Simulation summary

Task: estimate the PBEsol+SOC result for Ca2SSe in R-3m.
Answer: computed smallest direct gap 2.797 eV

Q: What does HSE06@PBE give for defect chalcopyrite zinc aluminum telluride (on the lattice of CdAl2Te4)?
A: The computed band gap is 2.26 eV.

Task: estimate the r2SCAN+rVV10 result for ordered PbSe<sub>0.5</sub>Te<sub>0.5</sub> in No. 129 (+1.6% biaxial strain in the (001) plane).
Answer: volume 32.6 Å³/atom

Q: What does WC give for HfAgZn<sub>2</sub> intermetallic in No. 225?
A: The density of states within about 0.2 eV of the Fermi level is 0.470 states/eV per atom and the mean Fermi velocity is 5.178 10⁵ m/s.